Computed values

Compound	Case	Theory	Remark	Result
gaseous CF2Cl2	name: dichlorodifluoromethane	binary-encounter-Bethe (BEB) theory on G0W0 levels//ωB97X-D3(BJ)	not checked against measurements	σ_ion (total, electron impact, 200 eV) 8.28 Å²; σ_ion (total, electron impact, 500 eV) 5.10 Å²; σ_ion (total, electron impact, 1000 eV) 3.15 Å²
2D heterojunction of monolayer PtSe2 and polar α-In2Se3-structured monolayer Al2Se3	1×1 on 1×1 cells, the polar layer strained to fit, the polar layer's dipole towards PtSe2, which lies on its fourfold side	rev-vdW-DF2 with spin-orbit coupling	not checked against measurements	valence band edge Ev at the zone centre relative to the vacuum above the top surface -4.857 eV; fraction of the VBM state localized on layer 1 from the bottom 100 %; fraction of the VBM state localized on layer 2 from the bottom 0.00 %; conduction band edge at a fraction 0.44 of the Γ→M path, referenced to the vacuum level above the slab -4.522 eV; layer 1 contribution to the CBM (layers counted from the bottom) 3 %; layer 2 contribution to the CBM (layers counted from the bottom) 97 %